First-principles data

Task: estimate the DFT-r2SCAN result for a L21 Ni2MnIn(331) slab.
Answer: specific surface energy 1.59 J m⁻²

Task: estimate the DFT-r2SCAN result for a monoclinic Zr2V2C3(101) slab (C2/m, monoclinic).
Answer: specific surface energy 2.34 J m⁻²

Q: What does DFT-r2SCAN give for a tetragonal MgPt7Ge2(116) slab (I4/mmm, tetragonal)?
A: The specific surface energy is 1.43 J m⁻².

Task: estimate the DFT-r2SCAN result for a trigonal MnCuSb2(10-10) slab (P-3m1, trigonal).
Answer: specific surface energy 0.62 J m⁻²